Computed values

Crystal; Symmetry; Functional; Heat of formation [eV/atom]
MgTiIrGa; F-43m, no. 216; LDA; -0.60